DFT results

When the 121Sb Mössbauer spectrum of Na<sub>3</sub>Ca<sub>2</sub>EuBiSb<sub>2</sub> in Amm2, #38 is calculated with r²SCAN+rVV10, the isomer shift at Sb nuclei (InSb standard) is 1.48 mm/s, the eQV_zz(Sb) is 1.09 mm/s, the V<sub>zz</sub>(Sb) is -2.48 ×10²¹ V/m² and the asymmetry parameter of the electric field gradient at Sb is 0.39.
We ran r²SCAN on CaBi2TaO8 in Cmmm and found that its bare intraband plasma frequency ħω_p is 2.55 eV, its lowest bare plasma energy over all polarisations is 1.11 eV, its lowest volume plasmon energy E<sub>p</sub> is 1.40 eV, its onset of interband transitions is 0.68 eV, its extent of the optically clear region above the plasmon energy is 0.65 eV and its fraction of incident sunlight absorbed by an opaque specimen is 76 %.